compound, space group, method, formation energy [eV per atom]
Pd4Al3, "Immm, No. 71", r²SCAN, -0.74
Mg2CdHgSe4, "I-4, No. 82", PBEsol, -0.79
MgPt6Ag, "Fm-3m, No. 225", PET-OMAD-S (machine-learned potential), -0.27
In2GaAsP2, "Imm2, No. 44", r²SCAN, -0.41